Ba$_{3}$SrO$_{4}$ in No. 65, (130) slab, top layer half a layer of BaSr, then O, from the bulk band edges by r²SCAN → ionization potential (IP) 2.49 eV
tetragonal ZrOS in P4/nmm, (101) surface, ending in S over O, from the bulk band edges by HSE → ionization potential (IP) 6.80 eV